{"formula": "I41/amd Mo2N(101)/F-43m YPtSb(110) stack", "xc": "r²SCAN+rVV10", "minimum atom–atom distance between film and substrate [angstrom]": 2.58, "interface dipole potential step ΔV [eV]": -0.0345}
{"formula": "F-43m GaSb(100)/I-4 ZnGa2Te4(100) stack", "xc": "r²SCAN+rVV10", "minimum atom–atom distance between film and substrate [angstrom]": 2.60}